We ran r2SCAN shifted to the HSE06 gap on Cs2Hg(NO3)2 (space group C2/m, #12) and found that its lowest photon energy with direct absorption coefficient α_dir ≥ 1 μm⁻¹ is 4.49 eV, its computed absorption onset relative to the band gap is 0.29 eV, its lowest photon energy with direct absorption coefficient α_dir ≥ 10 μm⁻¹ is 4.53 eV, its α_dir(589 nm) is 0.00 per μm and its ideal solar cell efficiency for a 0.5 μm thick absorber with direct absorption only is 0.0 %. We ran r2SCAN on Nb2Zn (space group P4_2/mnm, #136) and found that its bulk resistivity times mean free path along the axis where the product is largest is 21.7 ×10⁻¹⁶ Ω m². When RbTaWO6 (space group Ima2) is calculated with r2SCAN, the volume is 15.6 A^3/atom. We ran r2SCAN on LaRh5As2 (space group Immm, #71) and found that its 400–700 nm absorption cross section per volume of a sphere in water in the small-particle limit is 14 μm²/μm³ and its 700–1350 nm absorption cross section per volume of a sphere in water in the small-particle limit is 4.1 μm²/μm³. When Cs2Ag2SrBr6 (space group C2/m, #12) is calculated with r2SCAN+rVV10, the avg. Bader vol. (Cs) is 41.7 Å3, the avg. Bader vol. (Ag) is 23.9 Å3, the avg. Bader vol. (Sr) is 19.2 Å3 and the avg. Bader vol. (Br) is 41.9 Å3. We ran HSE06 on Rb2NaNiCl6 (space group P-3m1) and found that its computed E_gap is 0.00 eV. We ran r2SCAN on LaAgAuSn (space group F-43m, #216) and found that its imaginary part of the dielectric constant due to interband transitions at 0.5 eV is 42, its imaginary part of the dielectric constant due to interband transitions at 0.75 eV is 37, its imaginary part of the dielectric constant due to interband transitions at 1 eV is 30, its imaginary part of the dielectric constant due to interband transitions at 1.25 eV is 36, its imaginary part of the dielectric constant due to interband transitions at 1.5 eV is 30 and its imaginary part of the dielectric constant due to interband transitions at 2 eV is 9.0. When Y3CuSnSe7 (space group P6_3, #173) is calculated with r2SCAN, the shortest Cu–Se distance is 2.34 angstrom, the shortest Sn–Se distance is 2.53 angstrom and the shortest Y–Se distance is 2.85 angstrom.